Simulation summary

1. SnNa4O3 (#9): DFT-PBEsol average volume per atom 16.7 Å^3/atom